Compound & Symmetry & Functional & Enthalpy of mixing ΔH$_{mix}$ from the F$\bar{4}$3m end members GaP and GaN [meV per atom] \\
\hline
Ga$_{4}$P$_{3}$N & No. 215 & r2SCAN+D4 & 166.3 \\
Ga$_{2}$PN & No. 115 & PET-MAD-S 1.6 (machine-learned potential) & 247.8 \\